crystal & case & method & Bader charge of N (ground state) [e] & Bader charge of N (with the core hole, counting its charge) [e] \\
\hline
Si$_{3}$N$_{4}$(10$\bar{1}$0) (β phase, NH$_{2}$: 4.5 nm⁻², NH: 4.5 nm⁻²) & surface N atom (bonded to 2 H and Si, and to Hf of the adsorbate; donating an H bond to Cl, donating an H bond to N; level with the adsorbate-free surface's top heavy atom; one of 2 alike) beside intact adsorbed HfCl4, adsorbed at a surface density of 0.76 × 10¹⁴ per cm² & r2SCAN on r2SCAN+rVV10 geometries & -1.68 & -1.50 \\